Computed values

crystal, space group, method, formation energy per atom [eV atom⁻¹]
SbAsSe3, P3m1, r²SCAN+rVV10, -0.17
AlIr2O6, Pbcn, r2SCAN, -1.46
Mg2Zr7O16, P-1, r2SCAN, -3.56
SbBrF2, Pca21, r2SCAN, -1.86